Computed values

At the hybrid DFT (HSE06) level, an O vacancy near the interface of amorphous SiO2 on β-Ga2O3(010) (0.9 Å into the β-Ga2O3 from interface 1, at a site bonded to 3 Ga) (remark: one site in one model; this method missed its lab check) shows a (+2/0) charge transition level above the VBM of β-Ga2O3 of 2.85 eV, a transition level below conduction band of β-Ga2O3 (+2/0) of 1.35 eV, a thermodynamic transition level ε(+2/0) relative to the valence band maximum of amorphous SiO2 of 3.37 eV and a conduction band minimum of amorphous SiO2 minus the (+2/0) charge transition level of 4.10 eV.
At the DFT (r2SCAN) level, an O vacancy with 2 N in place of 2 O beside it near the interface of amorphous Al2O3 on β-Ga2O3(-201) (1.1 Å into the amorphous Al2O3 from interface 1) (remark: one site in one model; a metastable level in HSE06; the defect moves or rebonds away from this site; includes a wider rearrangement of the stack; the same calculation in HSE06 missed its lab check) shows a (+1/0) charge transition level above the VBM of β-Ga2O3 of 2.50 eV.